First-principles data

* FeSi2C6P6 (P-31m): rVV10 lowest zone-center optical phonon frequency (negative if imaginary) 33.40 1/cm